Computed values

r2SCAN meta-GGA predicts that H_i near the SiO2/Si0.75Ge0.25(110) interface, Si0.75Ge0.25 coherently strained to Si (0.2 Å into the Si0.75Ge0.25 from interface 1, bonded to 1 Si at charge +1, bonded to 1 Si at charge -1, Fermi level at the VBM of Si0.75Ge0.25, against H2 molecules) (remark: one site in one model; its rebonding leaves an atom further out short of a bond; its depth differs with its charge; not checked against measurements) has a formation energy (q = -1) of 1.50 eV.

r2SCAN meta-GGA gives an oxygen vacancy close to the interface between amorphous Al2O3 and (-201) β-Ga2O3 (3.1 Å into the amorphous Al2O3 from interface 1, at a site bonded to 3 Al, Fermi level at the VBM of β-Ga2O3, against O2 molecules) (remark: one site in one model; not checked against measurements) a formation energy (q = +1) of 3.54 eV and a formation energy (q = 0) of 7.02 eV.

optB88-vdW//rev-vdW-DF2 predicts that CH2CHC adsorbed on the Pt(111) surface (remark: the same calculation in rev-vdW-DF2 missed its lab check) has a formation energy relative to CH4(g) and H2(g) of 2.67 eV.

RPBE//rev-vdW-DF2 gives CHCHC on O/Ir(211) at an O precoverage of 5.5 atoms/nm² (1.09 nm² cell) (remark: the same calculation in rev-vdW-DF2 missed its lab check on clean surfaces) a formation energy relative to CH4(g) and H2(g) of 3.87 eV and a change in adsorption energy relative to the clean surface (positive = weaker binding) of 0.66 eV.

optB88-vdW//rev-vdW-DF2 gives atomic O adsorbed on Mo(321) precovered with 10.8 O per nm² (1.67 nm² cell) (remark: the same calculation in rev-vdW-DF2 missed its lab check on clean surfaces) a formation energy relative to H2O(g) and H2(g) of -1.29 eV.

HISS gives O interstitial in the interfacial region of Al2O3 on As-terminated (001) In0.5Ga0.5As (3.1 Å into the In0.5Ga0.5As from interface 1, the upper As-terminated (001) face of In0.5Ga0.5As against Al2O3, bonded to 1 As + 1 Ga at charge 0, bonded to 1 Al + 1 Ga at charge -2, Fermi level at the VBM of In0.5Ga0.5As, against O2 molecules) (remark: one site in one model; not converged with the cell's size; its depth differs with its charge; not checked against measurements) a formation energy (q = -1) of -0.65 eV.

r²SCAN+rVV10//rev-vdW-DF2 predicts that atomic Al adsorbed on Al/Rh-terminated RhAl(110) precovered with 8.9 O per nm² (1.01 nm² cell) (remark: the same calculation in rev-vdW-DF2 missed its lab check on clean surfaces; the surface itself rearranges; may include a further rebuilding of the surface) has an E_form relative to bulk Al of -2.28 eV and a change in adsorption energy relative to the clean surface (positive = weaker binding) of -1.72 eV.

optB88-vdW//rev-vdW-DF2 predicts that cyclo-C(CH2)CHCHCHCH–Rh adsorbed on Rh(211) with 5.6 O per nm² preadsorbed (1.07 nm² cell) (remark: the same calculation in rev-vdW-DF2 missed its lab check on clean surfaces; the search may have missed a lower arrangement of the layer) has a formation energy relative to Rh(s), CH4(g) and H2(g) of 5.05 eV.

r2SCAN meta-GGA predicts that sodium interstitial near the heterointerface of an amorphous HfO2 film on amorphous InGaZn4O7 (1.0 Å into the amorphous InGaZn4O7 from interface 2, bonded to 6 O + 1 Zn at charge +1, Fermi level at the VBM of amorphous InGaZn4O7, against bcc Na) (remark: one site in one model; includes a wider rearrangement of the stack; the defect moves or rebonds away from this site; not checked against measurements) has a formation energy (q = +1) of -2.80 eV.

r2SCAN meta-GGA predicts that a C vacancy near the SiO2/4H-SiC(1-100) interface (0.2 Å into the 4H-SiC from interface 1, at a site bonded to 1 O + 3 Si, Fermi level at the VBM of 4H-SiC, against graphite) (remark: one site in one model; the defect moves or rebonds away from this site; not checked against measurements) has a formation energy (q = +2) of -2.52 eV.

r2SCAN meta-GGA predicts that one F atom replacing one O atom in amorphous Ga-Zn oxide (Ga:Zn atomic ratio 1:1) (at an O site originally bonded to Ga at 1.83 Å, Ga at 1.84 Å, Zn at 1.98 Å, Fermi level at the conduction band minimum, against ½F2 and ½O2) (remark: a learned potential made the glass; not checked against measurements; one site in one model; includes a lasting rearrangement of the glass) has a defect formation energy, q = +1 of 0.14 eV.

HISS predicts that O-vacancy defect near the interface of an amorphous La2O3 film on amorphous SiO2 (0.8 Å into the amorphous La2O3 from interface 2, at a site bonded to 3 La + 1 Si, Fermi level at the VBM of amorphous La2O3, against O2 molecules) (remark: one site in one model; not checked against measurements) has a formation energy (q = 0) of 6.10 eV.

RPBE//rev-vdW-DF2 predicts that SiCH3 on CH3-covered, Si-terminated NiSi2(111) (CH3 coverage 5.2 nm⁻²) (1.15 nm² cell) (remark: the same calculation in rev-vdW-DF2 missed its lab check on clean surfaces) has an E_f [CH4(g)/SiH4(g)/H2(g) reference] of 0.88 eV and a change in adsorption energy relative to the clean surface (positive = weaker binding) of 0.39 eV.

optB88-vdW//rev-vdW-DF2 predicts that the CCCHCC/CoAl(110) adsorption system (Al/Co-terminated, 14.3 Al/nm² preadsorbed) (0.91 nm² cell) (remark: the same calculation in rev-vdW-DF2 missed its lab check on clean surfaces; the surface itself rearranges) has a formation energy relative to CH4(g) and H2(g) of 7.65 eV and a change in adsorption energy relative to the clean surface (positive = weaker binding) of 0.61 eV.

optB88-vdW//rev-vdW-DF2 gives AlH3I adsorbed on η2-CuAl(001) terminated by Al and Cu (axes b < c < a) (remark: the same calculation in rev-vdW-DF2 missed its lab check) a formation energy relative to Al(s), HI(g) and H2(g) of -2.95 eV.

r2SCAN meta-GGA gives O_i defect in amorphous In-Ga-Zn oxide, cation ratio In:Ga:Zn = 2:3:1 (at a site where it rests at charge 0 as a peroxide ion, with O bonded to Ga at 2.09 Å, In at 2.26 Å, In at 2.42 Å, and O bonded to In at 2.18 Å, In at 2.28 Å, Fermi level at the conduction band minimum, against ½O2) (remark: a learned potential made the glass; not checked against measurements, and a related check on crystals missed; a single hole may be bound too weakly; one site in one model; includes a lasting rearrangement of the glass; a lower form of another sort isn't counted) a defect formation energy, q = -1 of 0.02 eV.

HSE06 hybrid DFT gives O on N's site near the interface of Al2O3 on GaN(0001) (6.1 Å into the GaN from interface 2, the N face, (000-1), of GaN against Al2O3, at a site bonded to 4 Ga, Fermi level at the VBM of GaN, against O2 molecules and N2 molecules) (remark: one site in one model; not checked against measurements) a formation energy (q = +1) of -4.09 eV.

r²SCAN+rVV10 predicts that an O vacancy near the a-SiO2/monolayer-MoS2 interface (4.1 Å into the amorphous SiO2 from interface 1, at a site bonded to 2 Si, Fermi level at the VBM of monolayer MoS2, against O2 molecules) (remark: one site in one model; includes a wider rearrangement of the stack; not checked against measurements) has a formation energy (q = +2) of 6.79 eV.

rev-vdW-DF2 predicts that the SiCl2CH3–TiSi2(131) adsorption system (Strukturbericht C54 substrate, Si/Ti termination, Miller indices in the a < b < c setting) (remark: this method missed its lab check; some starts fell apart, so it may be short-lived) has a formation energy ΔE_f with respect to gaseous CH4, SiH4, HCl and H2 of -3.47 eV.

rev-vdW-DF2 predicts that CNH2 on a tetragonal MoSi2(110) surface terminated by both Mo and Si atoms (remark: this method missed its lab check) has an E_f [CH4(g)/NH3(g)/H2(g) reference] of 0.77 eV.

rev-vdW-DF2 gives Cu(P(CH3)3)Cp adsorbed on Al-terminated θ-CuAl2(001) precovered with 16.4 H per nm² (1.83 nm² cell) (remark: this method missed its lab check on clean surfaces; may include a further rebuilding of the surface) a formation energy (against Cu(P(CH3)3)Cp(g)) of -0.91 eV and a change in adsorption energy relative to the clean surface (positive = weaker binding) of 0.86 eV.

optB88-vdW//rev-vdW-DF2 predicts that SiHI2 on CoSi(100) with mixed Co/Si termination and an iPr-dad precoverage of 0.6 per nm² (1.56 nm² cell, iPr-dad: 1,4-diisopropyl-1,4-diazabutadiene) (remark: the same calculation in rev-vdW-DF2 missed its lab check on clean surfaces; an adsorbed state may be short-lived) has an E_f [HI(g)/SiH4(g)/H2(g) reference] of -3.92 eV.

HISS gives an Al vacancy near the interface of pseudomorphic Al0.5Ga0.5N on GaN(0001) (1.6 Å into the Al0.5Ga0.5N from interface 1, the Ga face, (0001), of GaN against Al0.5Ga0.5N, at a site bonded to 4 N, Fermi level at the VBM of GaN, against fcc Al) (remark: one site in one model; a hybrid's energy for a metal is a doubtful reference; not checked against measurements) a formation energy (q = 0) of 9.99 eV, a formation energy (q = -1) of 11.65 eV, a formation energy (q = -2) of 13.83 eV and a formation energy (q = -3) of 16.45 eV.

HSE06 hybrid DFT gives interstitial Ga near the interface in model 2 of a-SiO2 on a-InGaZnO4 (0.9 Å into the amorphous InGaZnO4 from interface 2, bonded to 5 O at charge +3, bonded to 3 O + 1 Si at charge +1, Fermi level at the VBM of amorphous InGaZnO4, against α-Ga) (remark: one site in one model; not converged with the cell's size; its depth differs with its charge; a hybrid's energy for a metal is a doubtful reference; not checked against measurements) a formation energy (q = +2) of -3.12 eV.